Task: estimate the r2SCAN+rVV10 result for PuYCs₂Se₄ [P2/m].
Answer: magnetic moment on the plutonium atom 4.82 μ_B

Task: estimate the r2SCAN result for Ni₁₀ScSr [Pmmm].
Answer: magnetic moment on the strontium atom -0.04 μ_B and magnetic moment on the scandium atom -0.12 μ_B

Task: estimate the r2SCAN result for Na₃GdC₃O₉ [Ama2].
Answer: magnetic moment on the gadolinium atom 6.90 μ_B

Task: estimate the r2SCAN+rVV10 result for AlCa₄N [Cmcm].
Answer: magnetic moment on the aluminum atom -0.14 μ_B

Q: What does r2SCAN give for CrCoS₃ [P2₁/m]?
A: The magnetic moment on the cobalt atom is 0.15 μ_B and the magnetic moment on the chromium atom is 2.69 μ_B.

Task: estimate the r2SCAN result for La₅Ge₃Se [P6₃/mcm].
Answer: magnetic moment on the germanium atom -0.04 μ_B

Task: estimate the r2SCAN+U result for VMgRb₂F₆ [Fm3̄m].
Answer: magnetic moment on the vanadium atom 2.30 μ_B

Q: What does r2SCAN give for HfPuF₇ [P2₁]?
A: The magnetic moment on the plutonium atom is 4.39 μ_B.